Relaxed structures from a DFT study of Ni on W's site beside a vacancy of S in free-standing monolayer 2H-WS2

They can include metastable forms and reference structures, such as a clean host or a free molecule. Learned potentials proposed many of the starting structures, and made any amorphous part.

A slab (NiS71W35, charge -2, net moment 2 μB), relaxed in r2SCAN+rVV10:
107
Lattice="19.0199 0 0 -9.5099 16.4717 0 0 0 19" pbc="T T F"
S 3.174 1.839 7.938
S 15.851 1.833 7.941
S -1.6 4.59 7.94
S 1.601 4.589 7.941
S -7.823 15.5 7.874
S -4.709 15.541 7.946
S 4.705 15.538 7.948
S 7.813 15.491 7.869
S 6.341 1.845 7.984
S 9.511 1.839 7.999
S 12.681 1.844 7.984
S 4.758 4.588 7.993
S 7.926 4.582 8.008
S 11.096 4.582 8.008
S 14.264 4.586 7.994
S -3.171 7.324 7.992
S -0.001 7.334 7.976
S 3.17 7.323 7.992
S 6.339 7.322 8.006
S 9.51 7.321 8.01
S 12.681 7.322 8.007
S -4.747 10.056 7.995
S -1.584 10.066 7.988
S 1.581 10.065 7.988
S 4.744 10.054 7.994
S 7.921 10.06 7.996
S 11.098 10.06 7.996
S -6.311 12.783 7.963
S -3.154 12.8 7.981
S -0.002 12.808 7.986
S 3.15 12.798 7.981
S 6.306 12.778 7.962
S 9.509 12.802 7.963
S -1.574 15.557 7.983
S 1.572 15.557 7.984
S 0.002 1.603 8.246
Ni 9.497 15.994 9.358
W 3.218 0.013 9.474
W 6.346 -0.001 9.535
W 15.802 0.003 9.474
W 14.287 2.749 9.534
W -1.545 2.793 9.453
W 1.553 2.79 9.456
W 4.736 2.752 9.533
W 0 5.489 9.521
W -1.583 8.237 9.549
W 1.581 8.236 9.549
W 9.509 10.99 9.545
W -7.894 13.722 9.499
W -4.741 13.722 9.53
W -1.581 13.726 9.548
W 1.578 13.725 9.548
W 4.737 13.718 9.53
W 7.888 13.716 9.499
W 3.163 16.47 9.536
W 9.509 0.002 9.553
W 7.921 2.747 9.56
W 11.101 2.746 9.561
W -3.155 5.493 9.552
W 3.156 5.493 9.552
W 6.335 5.493 9.566
W 9.511 5.492 9.572
W 12.687 5.493 9.566
W -4.747 8.234 9.564
W 4.746 8.233 9.563
W 7.922 8.239 9.567
W 11.098 8.239 9.568
W -6.328 10.979 9.551
W -3.163 10.978 9.553
W -0.002 10.98 9.552
W 3.16 10.977 9.553
W 6.325 10.976 9.551
S 3.078 1.83 11.048
S 15.95 1.826 11.046
S -7.925 15.621 10.992
S 7.916 15.608 10.996
S 6.314 1.829 11.105
S 9.511 1.829 11.12
S 12.708 1.828 11.106
S -1.54 4.541 11.094
S 1.542 4.541 11.093
S 4.736 4.567 11.112
S 7.919 4.573 11.128
S 11.102 4.573 11.128
S 14.286 4.565 11.112
S -3.156 7.313 11.12
S 0 7.305 11.1
S 3.155 7.313 11.12
S 6.333 7.323 11.128
S 9.51 7.327 11.131
S 12.687 7.323 11.129
S -4.748 10.07 11.12
S -1.582 10.063 11.116
S 1.579 10.063 11.116
S 4.746 10.068 11.12
S 7.925 10.083 11.116
S 11.094 10.083 11.116
S -6.339 12.827 11.094
S -3.169 12.815 11.108
S -0.002 12.812 11.114
S 3.165 12.813 11.108
S 6.334 12.822 11.095
S 9.509 12.853 11.07
S -4.76 15.565 11.079
S -1.59 15.559 11.109
S 1.588 15.558 11.109
S 4.757 15.561 11.079

A slab (NiS71W35, charge -2), relaxed in r2SCAN+rVV10:
107
Lattice="19.0199 0 0 -9.5099 16.4717 0 0 0 19" pbc="T T F"
S 3.159 1.834 7.898
S 15.859 1.834 7.898
S -1.614 4.648 7.88
S 1.612 4.648 7.88
S -0.001 7.379 7.933
S -4.733 15.535 7.927
S 4.731 15.535 7.927
S -0.001 1.811 7.992
S 6.332 1.839 7.962
S 9.509 1.837 7.981
S 12.685 1.839 7.962
S 4.757 4.588 7.963
S 7.923 4.576 7.99
S 11.095 4.576 7.99
S 14.261 4.588 7.963
S -3.177 7.345 7.964
S 3.175 7.345 7.964
S 6.338 7.319 7.991
S 9.509 7.312 8
S 12.68 7.319 7.991
S 7.921 10.045 7.992
S 11.097 10.045 7.992
S -4.749 10.059 7.981
S -1.586 10.087 7.968
S 1.584 10.087 7.968
S 4.748 10.059 7.981
S -6.315 12.77 7.955
S -3.161 12.808 7.971
S -0.001 12.822 7.97
S 3.159 12.808 7.971
S 6.313 12.77 7.955
S 9.509 12.762 7.97
S -7.918 15.508 7.953
S 7.916 15.508 7.953
S -1.582 15.562 7.969
S 1.58 15.562 7.969
W -1.517 2.835 9.362
W 1.515 2.836 9.362
W 3.197 0.008 9.455
W 6.327 -0.002 9.517
W 9.509 0.004 9.536
W 12.691 -0.001 9.517
W 15.821 0.008 9.455
W 4.717 2.75 9.499
W 7.913 2.741 9.541
W 11.105 2.741 9.541
W 14.301 2.75 9.499
W -3.156 5.509 9.515
W -0.001 5.528 9.46
W 3.155 5.509 9.515
W 6.328 5.487 9.545
W 12.69 5.487 9.545
W -4.747 8.236 9.547
W 4.745 8.236 9.547
W -1.584 8.254 9.521
W 1.582 8.254 9.521
W -6.326 10.968 9.547
W -3.165 10.985 9.54
W -0.001 10.994 9.534
W 3.163 10.985 9.54
W 6.324 10.968 9.546
W 9.509 10.961 9.549
W -7.888 13.663 9.512
W -4.752 13.721 9.522
W -1.584 13.733 9.534
W 1.582 13.733 9.534
W 4.75 13.721 9.522
W 7.886 13.663 9.512
Ni 9.509 15.787 9.452
W 9.509 5.482 9.557
W 7.919 8.224 9.559
W 11.099 8.224 9.559
S 3.019 1.854 10.99
S 15.999 1.855 10.99
S -1.525 4.556 11.032
S 1.523 4.556 11.032
S -7.967 15.611 10.961
S 7.965 15.612 10.96
S 6.293 1.83 11.08
S 9.509 1.829 11.1
S 12.725 1.83 11.08
S 4.719 4.561 11.082
S 7.911 4.564 11.109
S 11.107 4.564 11.109
S 14.299 4.561 11.082
S -3.149 7.317 11.095
S -0.001 7.32 11.065
S 3.148 7.317 11.095
S 6.324 7.31 11.114
S 9.509 7.309 11.12
S 12.694 7.31 11.114
S -4.741 10.063 11.111
S -1.58 10.072 11.097
S 1.578 10.072 11.097
S 4.74 10.063 11.111
S 7.917 10.058 11.114
S 11.101 10.058 11.114
S -6.325 12.804 11.102
S -3.17 12.821 11.095
S -0.001 12.822 11.099
S 3.168 12.821 11.095
S 6.323 12.804 11.102
S 9.509 12.803 11.088
S -4.783 15.57 11.069
S -1.598 15.567 11.091
S 1.596 15.567 11.091
S 4.781 15.571 11.069

A slab (NiS71W35, charge -2, net moment 2 μB), relaxed in r2SCAN+rVV10:
107
Lattice="19.0199 0 0 -9.5099 16.4717 0 0 0 19" pbc="T T F"
S 7.752 15.467 7.786
S 15.844 1.859 7.941
S 12.665 1.842 8.023
S -1.591 4.589 7.99
S 1.598 4.567 8.017
S 14.259 4.595 8.036
S -0.001 7.327 8.046
S 3.139 12.79 8.028
S 6.307 12.773 7.99
S 9.538 12.819 8.018
S 4.679 15.535 7.961
S 1.558 15.552 8.04
S 3.166 1.821 8.061
S 6.332 1.836 8.077
S 9.499 1.836 8.067
S 4.753 4.572 8.079
S 7.919 4.579 8.081
S 11.089 4.585 8.065
S -3.171 7.326 8.054
S 3.168 7.311 8.067
S 6.336 7.318 8.076
S 9.509 7.324 8.075
S 12.679 7.33 8.068
S -4.75 10.066 8.072
S -1.588 10.066 8.064
S 1.576 10.058 8.057
S 4.743 10.05 8.055
S 7.925 10.062 8.053
S 11.103 10.07 8.066
S -6.311 12.806 8.062
S -3.166 12.808 8.074
S -0.012 12.804 8.059
S -7.945 15.546 8.111
S -4.747 15.553 8.074
S -1.589 15.555 8.068
S -0.009 1.668 8.151
W 15.835 0.007 9.422
W -1.549 2.767 9.486
W 7.911 13.757 9.48
W 6.347 0 9.635
W 9.51 -0.001 9.622
W 4.74 2.747 9.636
W 7.92 2.746 9.639
W 11.101 2.746 9.614
W 14.282 2.745 9.56
W 1.525 2.764 9.555
W -3.154 5.483 9.6
W -0.002 5.474 9.585
W 3.152 5.48 9.628
W 6.333 5.493 9.642
W 9.51 5.494 9.636
W 12.686 5.493 9.619
W -4.748 8.232 9.63
W -1.585 8.23 9.618
W 1.58 8.229 9.62
W 4.745 8.234 9.631
W 7.921 8.243 9.631
W 11.096 8.244 9.633
W -6.33 10.986 9.634
W -3.165 10.977 9.635
W -0.001 10.976 9.624
W 3.162 10.978 9.612
W 6.329 10.986 9.6
W 9.506 11.001 9.606
W -7.899 13.708 9.615
W -4.743 13.724 9.639
W -1.581 13.723 9.632
W 1.58 13.723 9.607
W 4.741 13.724 9.551
W -6.321 16.466 9.641
W 3.161 16.47 9.574
Ni 0.45 0.245 9.734
S 8.089 15.726 10.846
S 12.717 1.823 11.145
S 15.942 1.798 11.054
S -1.547 4.508 11.139
S 6.361 12.868 11.105
S 9.464 12.872 11.125
S 4.808 15.579 11.077
S 6.327 1.831 11.2
S 9.522 1.83 11.186
S 3.088 1.85 11.17
S 1.527 4.528 11.169
S 14.287 4.55 11.153
S 4.737 4.575 11.197
S 7.924 4.578 11.2
S 11.107 4.571 11.185
S -3.158 7.296 11.18
S -0.004 7.293 11.167
S 3.154 7.31 11.191
S 6.335 7.33 11.197
S 9.509 7.33 11.194
S 12.685 7.318 11.19
S -4.75 10.06 11.195
S -1.579 10.054 11.189
S 1.586 10.061 11.182
S 4.753 10.081 11.178
S 7.919 10.093 11.173
S 11.083 10.086 11.185
S -6.334 12.812 11.204
S -3.159 12.806 11.2
S 0.011 12.809 11.185
S 3.185 12.824 11.156
S -7.881 15.583 11.214
S -4.735 15.56 11.2
S -1.574 15.556 11.193
S 1.605 15.558 11.165

A slab (NiS71W35, charge -2, net moment 4 μB), relaxed in r2SCAN+rVV10:
107
Lattice="19.0199 0 0 -9.5099 16.4717 0 0 0 19" pbc="T T F"
S 3.144 1.844 7.947
S 15.874 1.844 7.948
S -1.593 4.601 7.926
S 1.592 4.6 7.926
S 9.509 12.792 7.946
S -7.84 15.505 7.869
S -4.715 15.543 7.95
S 7.838 15.505 7.869
S 6.335 1.838 7.991
S 9.509 1.837 8.009
S 12.683 1.838 7.992
S 4.752 4.578 7.994
S 7.922 4.575 8.013
S 11.096 4.575 8.013
S 14.266 4.578 7.995
S -3.173 7.324 7.988
S 3.171 7.324 7.988
S 6.337 7.316 8.005
S 9.509 7.313 8.01
S 12.681 7.315 8.005
S -0.001 7.354 7.965
S -4.748 10.057 7.992
S -1.585 10.074 7.986
S 1.583 10.074 7.986
S 4.747 10.057 7.992
S 7.919 10.053 7.99
S 11.099 10.053 7.99
S -6.313 12.784 7.958
S -3.156 12.805 7.983
S -0.001 12.814 7.99
S 3.154 12.805 7.984
S 6.311 12.784 7.958
S 4.713 15.543 7.95
S -1.576 15.559 7.992
S 1.575 15.559 7.993
S -0.001 1.7 8.058
Ni 9.509 16.186 9.295
W 4.724 2.743 9.534
W 14.294 2.743 9.534
W -1.506 2.817 9.453
W 1.504 2.817 9.453
W -3.15 5.489 9.544
W -0.001 5.505 9.502
W 3.149 5.489 9.544
W -1.585 8.243 9.543
W 1.583 8.243 9.543
W -6.332 10.98 9.546
W 6.33 10.98 9.546
W 9.509 10.985 9.536
W -7.912 13.714 9.485
W -4.748 13.724 9.53
W 4.746 13.724 9.53
W 7.91 13.714 9.486
W -6.314 16.461 9.476
W -3.171 16.469 9.544
W 3.169 16.469 9.544
W 6.312 16.461 9.477
W 9.509 0.001 9.562
W 7.914 2.742 9.568
W 11.104 2.742 9.568
W 6.329 5.488 9.567
W 9.509 5.487 9.575
W 12.69 5.488 9.567
W -4.748 8.234 9.56
W 4.747 8.234 9.56
W 7.921 8.234 9.565
W 11.097 8.234 9.565
W -3.166 10.982 9.552
W -0.001 10.984 9.552
W 3.164 10.982 9.552
W -1.583 13.727 9.553
W 1.581 13.727 9.553
S 3.033 1.832 11.031
S 15.986 1.831 11.031
S -7.969 15.627 10.968
S 7.967 15.626 10.969
S 6.302 1.826 11.112
S 9.509 1.828 11.127
S 12.716 1.826 11.112
S -1.522 4.553 11.091
S 1.521 4.553 11.091
S 4.724 4.56 11.11
S 7.914 4.571 11.131
S 11.104 4.571 11.131
S 14.294 4.56 11.11
S -3.155 7.312 11.113
S -0.001 7.316 11.091
S 3.153 7.312 11.113
S 6.33 7.321 11.126
S 9.509 7.324 11.129
S 12.688 7.321 11.127
S -4.752 10.071 11.116
S -1.584 10.066 11.113
S 1.582 10.066 11.113
S 4.751 10.07 11.116
S 7.925 10.08 11.11
S 11.093 10.08 11.11
S -6.351 12.83 11.087
S -3.175 12.816 11.109
S -0.001 12.812 11.117
S 3.173 12.816 11.109
S 6.349 12.83 11.087
S 9.509 12.846 11.062
S -4.773 15.561 11.085
S -1.593 15.558 11.116
S 1.591 15.557 11.116
S 4.771 15.56 11.086

A slab (NiS71W35, charge -2), relaxed in HSE06:
107
Lattice="18.9535 0 0 -9.4768 16.4142 0 0 0 19" pbc="T T F"
S 3.153 1.825 7.907
S 15.799 1.826 7.907
S -1.611 4.635 7.885
S 1.611 4.635 7.885
S 0 7.35 7.94
S -7.884 15.445 7.949
S 7.884 15.445 7.949
S -4.715 15.48 7.933
S 4.715 15.481 7.933
S 6.312 1.834 7.966
S 9.477 1.831 7.984
S 12.641 1.834 7.967
S 4.741 4.574 7.968
S 7.897 4.561 7.993
S 11.056 4.561 7.993
S 14.212 4.574 7.968
S -3.165 7.32 7.969
S 3.165 7.321 7.969
S 6.316 7.293 7.995
S 9.477 7.286 8.003
S 12.637 7.293 7.995
S -4.731 10.022 7.985
S 4.73 10.022 7.985
S 7.892 10.007 7.996
S 11.061 10.007 7.996
S -1.579 10.051 7.972
S 1.579 10.051 7.972
S -6.29 12.721 7.957
S 6.29 12.721 7.957
S 9.477 12.71 7.973
S -3.149 12.762 7.974
S 0 12.776 7.974
S 3.148 12.762 7.974
S -1.575 15.507 7.971
S 1.575 15.507 7.972
S 0 1.76 8.086
W -1.525 2.835 9.371
W 1.524 2.835 9.371
Ni 9.477 15.746 9.444
W 3.185 0.007 9.455
W 6.307 -0.001 9.516
W 9.477 0.004 9.534
W 12.646 -0.001 9.516
W 15.769 0.007 9.455
W 4.704 2.743 9.5
W 7.887 2.732 9.54
W 11.066 2.732 9.54
W 14.249 2.743 9.5
W -3.147 5.494 9.517
W 0 5.507 9.465
W 3.147 5.494 9.517
W 6.308 5.468 9.545
W 12.645 5.468 9.545
W -4.73 8.207 9.547
W -1.577 8.226 9.522
W 1.577 8.226 9.522
W 4.729 8.207 9.547
W -6.299 10.928 9.546
W -3.153 10.945 9.539
W 3.153 10.945 9.539
W 6.299 10.928 9.545
W 9.477 10.919 9.548
W 0 10.956 9.533
W 7.862 13.601 9.51
W 11.092 13.601 9.51
W -4.733 13.672 9.52
W -1.577 13.685 9.532
W 1.577 13.685 9.532
W 4.733 13.672 9.52
W 9.476 5.463 9.556
W 7.892 8.193 9.558
W 11.061 8.193 9.558
S 3.024 1.841 10.993
S 15.929 1.842 10.993
S -1.525 4.548 11.035
S 1.525 4.548 11.035
S -7.936 15.55 10.956
S 7.937 15.551 10.956
S 6.274 1.824 11.074
S 9.476 1.822 11.095
S 12.679 1.824 11.074
S 4.706 4.548 11.078
S 7.885 4.548 11.104
S 11.068 4.548 11.104
S 14.247 4.548 11.078
S -3.138 7.295 11.093
S 0 7.294 11.062
S 3.138 7.295 11.092
S 6.303 7.285 11.109
S 9.477 7.283 11.115
S 12.65 7.285 11.109
S -4.723 10.028 11.106
S -1.573 10.037 11.092
S 1.573 10.037 11.092
S 4.723 10.028 11.106
S 7.889 10.021 11.108
S 11.064 10.021 11.108
S -6.3 12.756 11.096
S -3.157 12.776 11.089
S 0 12.778 11.093
S 3.157 12.776 11.089
S 6.3 12.756 11.096
S 9.477 12.753 11.081
S -4.764 15.516 11.06
S -1.591 15.513 11.084
S 1.591 15.513 11.085
S 4.764 15.516 11.06

A slab (NiS71W35, charge -2, net moment 4 μB), relaxed in HSE06:
107
Lattice="18.9535 0 0 -9.4768 16.4142 0 0 0 19" pbc="T T F"
S -1.592 4.596 7.928
S 1.592 4.595 7.929
S -7.794 15.444 7.867
S 7.793 15.443 7.867
S 0 1.725 8.038
S 3.134 1.837 7.958
S 6.315 1.832 8.001
S 9.476 1.83 8.02
S 12.638 1.832 8.001
S 15.82 1.837 7.959
S 4.738 4.563 8.004
S 7.895 4.559 8.024
S 11.057 4.559 8.024
S 14.215 4.563 8.003
S -3.164 7.302 7.997
S 0 7.336 7.969
S 3.163 7.301 7.997
S 6.316 7.289 8.016
S 9.476 7.286 8.021
S 12.637 7.289 8.016
S -4.731 10.022 8.002
S -1.579 10.042 7.995
S 1.578 10.042 7.995
S 4.73 10.022 8.002
S 7.891 10.014 8.001
S 11.062 10.015 8.001
S -6.29 12.736 7.969
S 6.289 12.735 7.969
S 9.476 12.739 7.955
S -3.144 12.76 7.994
S 0 12.77 8.001
S 3.143 12.76 7.994
S -4.691 15.486 7.96
S -1.569 15.505 8.004
S 1.568 15.505 8.004
S 4.69 15.486 7.961
Ni 9.476 16.12 9.283
W -1.497 2.821 9.449
W 1.496 2.819 9.449
W 4.71 2.735 9.538
W 14.243 2.735 9.538
W -3.141 5.473 9.548
W 0 5.493 9.499
W 3.14 5.473 9.548
W -1.579 8.217 9.546
W 1.578 8.217 9.547
W 9.476 10.942 9.542
W -4.729 13.675 9.536
W 4.728 13.675 9.536
W 7.887 13.657 9.49
W 11.065 13.658 9.49
W -6.288 16.398 9.48
W -3.157 16.412 9.55
W 6.288 16.397 9.48
W 9.476 0.001 9.569
W 7.887 2.733 9.574
W 11.065 2.733 9.574
W 6.307 5.469 9.573
W 9.476 5.468 9.581
W 12.646 5.469 9.573
W -4.732 8.205 9.566
W 4.731 8.205 9.566
W 7.894 8.203 9.571
W 11.059 8.203 9.571
W -6.308 10.939 9.552
W -3.155 10.943 9.558
W -0.001 10.947 9.557
W 3.154 10.943 9.558
W 6.307 10.939 9.552
W -1.577 13.679 9.56
W 1.576 13.679 9.56
W 3.156 16.413 9.55
S 3.021 1.827 11.023
S 15.932 1.826 11.023
S -7.929 15.566 10.974
S 7.927 15.564 10.975
S 6.28 1.82 11.113
S 9.476 1.823 11.129
S 12.673 1.82 11.113
S -1.513 4.544 11.088
S 1.512 4.543 11.087
S 4.707 4.544 11.111
S 14.245 4.544 11.11
S 7.886 4.555 11.133
S 11.066 4.555 11.133
S -3.142 7.288 11.113
S 0 7.292 11.088
S 3.141 7.288 11.113
S 6.308 7.294 11.129
S 9.476 7.297 11.132
S 12.644 7.294 11.128
S -4.735 10.035 11.118
S -1.578 10.031 11.114
S 1.577 10.031 11.114
S 4.734 10.034 11.118
S 7.898 10.042 11.112
S 11.055 10.042 11.112
S -6.33 12.783 11.087
S -3.164 12.77 11.111
S -0.001 12.767 11.119
S 3.163 12.77 11.111
S 6.328 12.783 11.087
S 9.476 12.794 11.064
S -4.753 15.506 11.086
S -1.587 15.503 11.118
S 1.586 15.503 11.118
S 4.752 15.505 11.086

A slab (NiS71W35, charge -2, net moment 2 μB), relaxed in HSE06:
107
Lattice="18.9535 0 0 -9.4768 16.4142 0 0 0 19" pbc="T T F"
S 7.735 15.416 7.818
S 15.791 1.839 7.943
S 3.16 1.812 8.035
S 12.623 1.834 8.018
S -1.594 4.593 7.967
S 1.602 4.566 7.993
S 14.208 4.575 8.026
S -3.162 7.305 8.042
S 0.002 7.315 8.026
S 1.576 10.029 8.048
S 3.135 12.748 8.028
S 6.295 12.733 8.002
S 9.501 12.764 8.02
S 1.556 15.497 8.036
S 4.666 15.477 7.968
S -0.009 1.72 8.084
S 6.314 1.829 8.063
S 9.468 1.829 8.059
S 4.74 4.558 8.064
S 7.893 4.562 8.071
S 11.051 4.567 8.057
S 3.163 7.291 8.055
S 6.316 7.293 8.068
S 9.476 7.297 8.068
S 12.634 7.302 8.059
S -4.733 10.03 8.06
S -1.58 10.035 8.051
S 4.732 10.018 8.051
S 7.897 10.024 8.052
S 11.063 10.03 8.06
S -6.294 12.756 8.051
S -3.151 12.762 8.061
S -0.007 12.762 8.051
S -7.882 15.485 8.066
S -4.717 15.494 8.054
S -1.578 15.5 8.057
W 6.299 16.406 9.435
W 14.234 2.736 9.549
W -1.528 2.781 9.455
W 1.513 2.765 9.51
W 7.897 13.697 9.499
W 6.327 -0.001 9.616
W 9.478 0 9.61
W 12.627 -0.001 9.569
W 4.722 2.737 9.611
W 7.893 2.736 9.624
W 11.063 2.736 9.603
W -3.145 5.468 9.582
W -0.002 5.468 9.556
W 3.145 5.463 9.608
W 6.311 5.472 9.627
W 9.477 5.473 9.624
W 12.643 5.472 9.606
W -4.731 8.204 9.614
W -1.577 8.205 9.598
W 1.577 8.204 9.602
W 4.731 8.205 9.619
W 7.895 8.21 9.621
W 11.059 8.21 9.621
W -6.306 10.943 9.618
W -3.152 10.939 9.617
W 0.001 10.94 9.609
W 3.154 10.94 9.604
W 6.309 10.944 9.597
W 9.474 10.955 9.6
W -7.881 13.653 9.6
W -4.724 13.675 9.619
W -1.574 13.676 9.616
W 1.577 13.675 9.599
W 4.725 13.676 9.554
W -6.291 16.404 9.604
Ni 0.384 0.182 9.663
S 8.011 15.646 10.887
S 15.899 1.804 11.032
S 3.065 1.841 11.126
S 12.675 1.82 11.132
S -1.535 4.504 11.111
S 1.518 4.514 11.134
S 14.24 4.535 11.135
S -0.002 7.27 11.141
S 3.172 12.777 11.147
S 6.338 12.812 11.105
S 9.444 12.81 11.125
S 4.778 15.523 11.078
S 6.3 1.825 11.175
S 9.488 1.824 11.169
S 4.718 4.554 11.174
S 7.895 4.559 11.182
S 11.07 4.554 11.168
S -3.144 7.274 11.158
S 3.143 7.284 11.17
S 6.312 7.3 11.181
S 9.478 7.3 11.179
S 12.644 7.29 11.172
S -4.731 10.025 11.175
S -1.573 10.02 11.168
S 1.58 10.026 11.164
S 4.736 10.042 11.167
S 11.05 10.045 11.169
S 7.893 10.05 11.163
S -6.311 12.765 11.176
S -3.149 12.762 11.177
S 0.01 12.764 11.168
S -7.85 15.515 11.172
S -4.721 15.506 11.172
S -1.57 15.502 11.173
S 1.597 15.504 11.152

A slab (NiS71W35, charge -2, net moment 2 μB), relaxed in HSE06:
107
Lattice="18.9535 0 0 -9.4768 16.4142 0 0 0 19" pbc="T T F"
S 3.171 1.833 7.939
S 15.782 1.833 7.939
S -1.602 4.583 7.941
S 1.601 4.583 7.941
S -7.777 15.44 7.87
S 7.777 15.439 7.87
S 6.323 1.842 7.986
S 9.477 1.836 8.002
S 12.631 1.842 7.986
S 4.744 4.578 7.997
S 7.899 4.572 8.012
S 11.055 4.572 8.012
S 14.21 4.578 7.997
S -3.161 7.303 7.999
S 0 7.313 7.982
S 3.161 7.303 7.999
S 6.318 7.302 8.014
S 9.477 7.301 8.018
S 12.636 7.302 8.014
S -4.729 10.023 8.003
S -1.577 10.033 7.996
S 1.576 10.033 7.996
S 4.729 10.023 8.003
S 7.894 10.029 8.005
S 11.06 10.029 8.005
S -6.286 12.737 7.971
S 6.286 12.737 7.971
S -3.14 12.755 7.987
S 0 12.764 7.993
S 3.14 12.755 7.987
S 9.477 12.759 7.973
S -4.684 15.486 7.951
S -1.565 15.503 7.987
S 1.565 15.503 7.987
S 4.684 15.486 7.951
S 0 1.633 8.22
W -1.553 2.786 9.445
W 1.553 2.785 9.445
Ni 9.476 15.97 9.351
W 3.213 0.013 9.469
W 6.329 0.002 9.534
W 12.624 0.002 9.534
W 15.74 0.013 9.469
W 4.724 2.747 9.53
W 14.23 2.747 9.53
W 0 5.472 9.518
W -7.864 13.668 9.502
W -4.721 13.675 9.531
W -1.573 13.68 9.549
W 1.573 13.68 9.549
W 4.72 13.674 9.531
W 7.864 13.668 9.502
W 9.477 0.005 9.552
W 7.894 2.742 9.559
W 11.06 2.742 9.559
W -3.147 5.478 9.552
W 3.147 5.478 9.552
W 6.314 5.479 9.567
W 9.477 5.478 9.573
W 12.64 5.479 9.567
W -4.731 8.208 9.567
W -1.577 8.21 9.552
W 1.577 8.21 9.552
W 4.73 8.208 9.567
W 7.895 8.214 9.571
W 11.058 8.214 9.571
W -6.304 10.942 9.555
W -3.15 10.942 9.557
W 0 10.944 9.555
W 3.15 10.942 9.557
W 6.303 10.942 9.555
W 9.477 10.954 9.55
S 3.075 1.826 11.038
S 15.879 1.825 11.038
S -7.88 15.563 10.992
S 7.88 15.563 10.992
S 6.294 1.826 11.098
S 9.477 1.827 11.114
S 12.659 1.826 11.098
S -1.538 4.525 11.084
S 1.538 4.525 11.084
S 4.721 4.554 11.107
S 7.891 4.56 11.124
S 11.062 4.56 11.124
S 14.233 4.554 11.107
S -3.145 7.29 11.118
S 0 7.279 11.096
S 3.145 7.29 11.118
S 6.312 7.301 11.127
S 9.477 7.304 11.13
S 12.642 7.301 11.127
S -4.73 10.037 11.12
S -1.575 10.029 11.115
S 1.575 10.029 11.115
S 4.73 10.036 11.12
S 7.897 10.051 11.116
S 11.056 10.051 11.116
S -6.312 12.783 11.093
S -3.155 12.773 11.106
S 0 12.77 11.111
S 3.155 12.773 11.106
S 6.312 12.783 11.093
S 9.477 12.812 11.07
S -4.738 15.514 11.071
S -1.582 15.508 11.105
S 1.582 15.508 11.105
S 4.738 15.514 11.071

A slab (NiS71W35, charge -2, net moment 2 μB), relaxed in HSE06:
107
Lattice="18.9535 0 0 -9.4768 16.4142 0 0 0 19" pbc="T T F"
S 3.161 1.854 7.913
S 15.791 1.854 7.912
S -1.593 4.579 7.916
S 1.593 4.577 7.918
S -6.282 12.727 7.93
S 6.283 12.727 7.931
S 9.477 12.731 7.939
S -7.854 15.455 7.899
S -4.704 15.486 7.917
S 4.705 15.486 7.917
S 7.857 15.456 7.901
S 6.32 1.832 7.966
S 9.476 1.829 7.981
S 12.633 1.832 7.966
S 4.741 4.574 7.973
S 7.897 4.56 7.989
S 11.056 4.56 7.989
S 14.212 4.574 7.972
S -3.159 7.299 7.97
S 0 7.319 7.952
S 3.159 7.299 7.97
S 6.316 7.292 7.985
S 9.476 7.288 7.99
S 12.638 7.292 7.985
S -4.728 10.018 7.974
S -1.577 10.035 7.967
S 1.577 10.035 7.967
S 4.728 10.017 7.974
S 7.891 10.012 7.974
S 11.063 10.012 7.974
S -3.144 12.758 7.963
S 0 12.766 7.967
S 3.145 12.758 7.963
S -1.571 15.503 7.965
S 1.571 15.503 7.965
S -0.001 1.654 8.133
Ni 9.477 15.856 9.336
W 3.216 0.033 9.446
W 15.738 0.034 9.447
W -1.547 2.785 9.432
W 1.545 2.783 9.432
W 9.477 -0.001 9.53
W 4.719 2.743 9.506
W 7.891 2.732 9.537
W 11.061 2.732 9.537
W 14.233 2.743 9.506
W -3.142 5.476 9.523
W -0.001 5.477 9.486
W 3.142 5.475 9.524
W 6.312 5.471 9.541
W 9.476 5.467 9.548
W 12.641 5.472 9.541
W -4.73 8.203 9.538
W -1.578 8.212 9.523
W 1.578 8.212 9.523
W 4.73 8.203 9.538
W 7.893 8.202 9.542
W 11.06 8.202 9.542
W -6.305 10.936 9.524
W -3.152 10.941 9.528
W 0 10.945 9.527
W 3.153 10.941 9.528
W 6.305 10.936 9.525
W 9.477 10.933 9.518
W -7.853 13.631 9.47
W 7.854 13.632 9.47
W -4.734 13.673 9.503
W -1.575 13.68 9.524
W 1.575 13.68 9.524
W 4.734 13.674 9.503
W -3.163 16.406 9.512
W 3.163 16.406 9.512
S -7.968 15.582 10.896
S 7.968 15.584 10.897
S 3.065 1.835 11.017
S 15.887 1.836 11.017
S 9.477 12.784 11.037
S 6.289 1.817 11.075
S 9.476 1.819 11.092
S 12.663 1.817 11.075
S -1.53 4.531 11.06
S 1.529 4.529 11.059
S 4.717 4.551 11.081
S 7.889 4.552 11.1
S 11.064 4.552 11.099
S 14.236 4.551 11.081
S -3.143 7.288 11.089
S 0 7.284 11.066
S 3.142 7.287 11.089
S 6.309 7.293 11.099
S 9.477 7.294 11.101
S 12.644 7.293 11.099
S -4.73 10.031 11.09
S -1.576 10.031 11.086
S 1.576 10.031 11.086
S 4.73 10.031 11.09
S 7.895 10.037 11.085
S 11.058 10.037 11.085
S -6.312 12.773 11.071
S -3.162 12.773 11.075
S 0 12.769 11.084
S 3.162 12.773 11.076
S 6.312 12.774 11.071
S -4.761 15.508 11.057
S -1.588 15.504 11.081
S 1.588 15.504 11.081
S 4.761 15.508 11.057
